r2SCAN+U predicts that Na5Mn4O10 (P1) (metal: Na, role: cathode) has an average voltage vs. Na down to 1.5 V of 2.30 V, a specific capacity for sodium down to 1.5 V of 54 mAh/g and a volume expansion on discharge to 1.5 V vs. Na metal of 6 %.